Simulation summary

HfMgTe$_2$ in P6$_3$/mmc, no. 194 / PBEsol / energy of formation -0.69 eV per atom
Pd$_2$Ni$_2$GeTa in P4mm, no. 99 / PET-OMat-S (machine-learned potential) / energy of formation -0.21 eV per atom
yttrium oxide bromide in R$\bar{3}$m, no. 166, in the YOCl lattice / HSE06+D3 / calculated band gap 4.95 eV
MgGe$_2$Sn$_2$O$_5$ in Cm, no. 8, in the MgCd$_2$Sn$_2$O$_5$ lattice / PBEsol / mean distance to the nearest neighbour 1.990 Å / mean distance from the Ge site to its first shell of neighbours 2.179 Å
In$_3$Au$_4$Sb in Cmmm, no. 65 / PBEsol (remark: doubtful: it relaxed to a cell whose proportions differ from the given one's by over 8%) / calculated band gap 0.00 eV
geikielite (magnesium titanium trioxide) in R$\bar{3}$, no. 148, under uniaxial strain of -3% in the [0001] direction / B3PW91 / calculated smallest direct gap 5.633 eV [experiment: unstrained MgTiO3 (R-3): band gap = 3.7 eV (298 K)]
LaPbPSe in R3m, no. 160 / PBEsol+D3(BJ) / mean electron mass 0.57 electron masses
GaNa$_2$H$_5$ in P4/mmm, no. 123, in the Na$_2$AlH$_5$ lattice / r2SCAN0 / calculated smallest direct gap 2.711 eV